* ordered MoSe₁.₅S₀.₅ in #156: r2SCAN+D4 atomic volume 20.1 Å³ per atom
* RbPS₂F₂ in #15: r2SCAN+rVV10 atomic volume 23.2 Å³ per atom
* CaPt₂Al₂ in #129: r²SCAN total magnetic moment per atom 0.00 Bohr magnetons per atom
* Cs₃GaWO₆ in #10: r²SCAN mass density 5.11 g/cm³, decomposition energy (negative if stable) 32 meV per atom, cohesive energy Ec 4.92 eV atom⁻¹
* KCuThTeS₂ in #63, gap: HSE06, wavelength: 589, thickness: 500: an independent-particle absorption spectrum (r2SCAN, shifted to HSE06's gap) theoretical absorption onset relative to the band gap 0.82 eV, difference in optical absorption threshold between polarizations 0.08 eV, α(589 nm) 0.00 per μm, theoretical maximum solar cell efficiency for a film 500 nm thick 4.4 %, n(589 nm) 2.59, double refraction for 589 nm light 0.425
* LaGaWO6 in P312: HSE06 theoretical minimum vertical gap between the valence and conduction bands 4.36 eV
* Ti₂SiC MAX phase: GGA-PBEsol E_f -0.88 eV atom⁻¹
* Hg₃As₂O₂F₈ in #2, ISPIN = 1: r2SCAN+rVV10 atomic volume 14.6 Å³ per atom
* Zr₃Be₃SiB₂ in #189: a learned potential, on a structure that the potential relaxed and DFT didn't volume after relaxation with a machine-learning interatomic potential instead of DFT 12.49 Å³ per atom, MLIP formation energy (MLIP-relaxed structure, no DFT relaxation) -0.669 eV atom⁻¹, MLP-predicted formation energy with respect to competing phases for a structure relaxed by the MLP only, without DFT 44 meV per atom
* Sc₃CSb in #221: r²SCAN atomic volume 18.4 Å³ per atom
* TlPbCl₃ in #63: r2SCAN+rVV10 atomic volume 29.9 Å³ per atom
* InTa(PO₄)₂ in #15: r²SCAN E_f -2.44 eV atom⁻¹
* anatase TiO₂: HSE06 theoretical minimum vertical gap between the valence and conduction bands 3.99 eV [observed: smallest direct gap 3.5 eV (anatase)]
* CdSbS₂Br in #12: r2SCAN+rVV10 mass density 5.12 g/cm³, decomposition energy (negative if stable) -19 meV per atom, cohesive energy Ec 3.00 eV atom⁻¹
* Zr3TlN in Pm-3m: r²SCAN mass density 8.90 g/cm³, decomposition energy (negative if stable) 122 meV per atom, cohesive energy Ec 5.63 eV atom⁻¹, total density of states (TDOS) at EF 0.85 per eV per atom
* Ba₃Pd₂Bi₂S in #194: r²SCAN E_f -1.23 eV atom⁻¹